DFT results

Task: estimate the r²SCAN+D3(BJ) result for Ga$_{2}$TeSe (R3m, rhombohedral) (-1.2% biaxial strain in the (0001) plane).
Answer: volume 27.0 Å³/atom